Computed values

compound, case, method, remark, isotropic ²⁹Si hyperfine coupling a [MHz], axial ²⁹Si hyperfine coupling b (A∥ = a + 2b) [MHz]
Si, "platinum–zinc defect pair (Pt_Si–Zn_Si), charge -1, spin 1/2, about Cs symmetry, nucleus: Si with 1 Pt at 2.32 Å and 3 Si at 2.35 to 2.39 Å, 2.32 Å from the atom with the most spin, mean of 2 alike", PBEsol on HSE06 geometries, "sensitive to the k-mesh; rough, as it's sensitive to the k-mesh; the isotropic part lacks core polarization", -6.61, -2.52
4H-SiC, "gallium–sulfur defect pair (Ga_Si–S_C), 4H polytype, charge 0, spin 1/2, on the hexagonal site of C and the hexagonal site of Si, about C1 symmetry, nucleus: Si with 3 C at 1.84 Å and 1 S at 2.17 Å, 3.62 Å from the atom with the most spin", PBEsol on HSE06 geometries, may not be the lowest state of this charge; the cell is far too small for this state; sensitive to the k-mesh; the isotropic part lacks core polarization, -9.04, -7.27